According to PBE+U, KCo3F10 in Pma2, orthorhombic has a magnetic moment of 0.00 Bohr magnetons per atom.

According to Stillinger-Weber (force field), ordered CdS0.25Se0.5Te0.25 in Pmm2, orthorhombic (-1% uniaxial strain parallel to [010]) has a strain energy of 0.623 meV per atom and a σ (uniaxial, tension positive) of -0.712 GPa.